{"formula": "orthorhombic Pmc2₁ MgZnO2 with Sn at 2.6×10²¹ cm⁻³ on 12.5% of Zn sites", "case": "long-range-ordered alloy, regularly spaced neutral dopants, constrained to the pristine r2SCAN cell, no SO coupling", "xc": "HSE06 on r²SCAN geometries", "remark": "not checked against measurements; the host is distorted throughout the cell", "mean energy of the Sn p level in the conduction band (above the valence band edge) [eV]": 6.37, "bottom of the Sn p level in the conduction band (above the valence band edge) [eV]": 6.09, "top of the Sn p level in the conduction band (above the valence band edge) [eV]": 6.81, "filling of the Sn p level in the conduction band [%]": 0.0, "share on Sn of the Sn p level in the conduction band [%]": 32}